Simulation summary

Calculations on randomly placed Ge atoms on Si sites in cubic cobalt monosilicide (P2_13, no. 198) (6.2 defects per 100 lattice sites, i.e. 12% of the Si sublattice) with GGA-PBEsol yield a typical distance from Ge to the nearest Ge of 3.30 Å, a typical distance from Ge to the nearest Si of 2.73 Å, a typical distance from Ge to the nearest Co of 2.34 Å, a typical distance from Si to the nearest Si of 2.71 Å, a typical distance from Si to the nearest Co of 2.30 Å and a typical distance from Co to the nearest Co of 2.68 Å.
With GGA-PBEsol, we obtain for randomly placed Ge atoms on Si sites in tetragonal tungsten silicide (I4/mmm, no. 139) (12.2 defects per 100 lattice sites, i.e. 18% of the Si sublattice) a typical distance from Ge to the nearest Ge of 2.68 Å, a typical distance from Ge to the nearest W of 2.63 Å, a typical distance from Ge to the nearest Si of 2.63 Å, a typical distance from W to the nearest W of 3.20 Å, a typical distance from W to the nearest Si of 2.59 Å and a typical distance from Si to the nearest Si of 2.59 Å.